Task: estimate the GGA-PBE result for Pb5S4Se (R-3m, #166) (remark: doubtful).
Answer: hole mass (harmonic mean over directions) 0.110 m_e

Q: What does r²SCAN+rVV10 give for 2H-gallium(II) sulfide?
A: The hole mass (harmonic mean over directions) is 0.413 m_e.

Q: What does r²SCAN give for SnGe2Te2Se (P1)?
A: The hole mass (harmonic mean over directions) is 0.067 m_e.

Q: What does PBEsol+D3 give for BiSbS3 (C2/m) (remark: doubtful: the gap is so narrow that the bands may be inverted)?
A: The hole mass (harmonic mean over directions) is 0.261 m_e.

Q: What does GGA-PBEsol give for AlGa2InO6 (R3, #146) (remark: doubtful)?
A: The hole mass (harmonic mean over directions) is 1.605 m_e.

Q: What does r²SCAN give for Ag2O8ReTc (I-4, #82) (remark: doubtful)?
A: The hole mass (harmonic mean over directions) is 2.225 m_e.

Task: estimate the GGA-PBE result for Cd5PbS2Se3Te (Cm, #8).
Answer: hole mass (harmonic mean over directions) 0.694 m_e and energy of mixing from PbCd5Se5Te and PbCd5S5Te in the Cm structure 3.266 meV/atom

Q: What does DFT-LDA give for Ca4HfSn3O12 (P-1) (remark: doubtful)?
A: The hole mass (harmonic mean over directions) is 4.410 m_e.

Q: What does DFT-LDA give for InGaSe2 (P3m1) (remark: doubtful: the gap is so narrow that the bands may be inverted)?
A: The hole mass (harmonic mean over directions) is 0.087 m_e.

Q: What does GGA-PBEsol give for cubic perovskite KZnF3 (Pm-3m) (remark: doubtful)?
A: The hole mass (harmonic mean over directions) is 1.128 m_e.

Task: estimate the GGA-PBEsol result for GeHfO8TiZr (P2, #3) (remark: doubtful).
Answer: hole mass (harmonic mean over directions) 2.158 m_e

Task: estimate the GGA-PBEsol result for Bi4Br3ISe4 (Pm, #6).
Answer: hole mass (harmonic mean over directions) 0.723 m_e

Q: What does r²SCAN+rVV10 give for a two-dimensional structure of 2H-tin(IV) sulfide (layer number N = 1)?
A: The hole mass (harmonic mean over directions) is 0.452 m_e.

Q: What does GGA-PBEsol give for Mg2S3TeZn2 (Amm2, #38)?
A: The hole mass (harmonic mean over directions) is 0.400 m_e.

Q: What does GGA-PBEsol give for Au3PS3 (R3c, #161)?
A: The hole mass (harmonic mean over directions) is 0.961 m_e, the shear modulus (Hill average) is 8.00 GPa, the Young's modulus (Hill average) is 22.34 GPa, the elastic constant C11 is 46.49 GPa, the elastic constant C12 is 29.75 GPa and the elastic constant C13 is 31.13 GPa.

Task: estimate the GGA-PBEsol result for N2OSiZr (Cc, #9) (remark: doubtful).
Answer: hole mass (harmonic mean over directions) 1.897 m_e